DFT results

According to HSE06 hybrid DFT, oxygen-vacancy–fluorine complex near the interface of an amorphous SiO2 film on amorphous InGaZnO4 (0.8 Å into the amorphous InGaZnO4 from interface 1) (remark: one site in one model; a lower structure may be missing; includes a wider rearrangement of the stack; not checked against measurements) has an E_bind (> 0 if bound) relative to interstitial F 3.8 Å into amorphous SiO2, EF at VBM (a-InGaZnO4) of 1.46 eV.